DFT results

r²SCAN predicts that Ho3Au3Sb4 (No. 220) (remark: 4f levels left out) has a calculated bandgap energy of 0.78 eV.